First-principles data

According to binary-encounter-Bethe (BEB) theory on G0W0 levels//ωB97X-D3(BJ), gaseous TiCl3Br (name: bromotrichlorotitanium) (remark: not checked against measurements) has a total electron-impact ionization cross section at 12 eV of 0.166 Å², a total electron-impact ionization cross section at 15 eV of 2.46 Å², a total electron-impact ionization cross section at 20 eV of 6.93 Å², a total electron-impact ionization cross section at 30 eV of 12.5 Å², a total electron-impact ionization cross section at 50 eV of 16.6 Å² and a total electron-impact ionization cross section at 70 eV of 17.3 Å².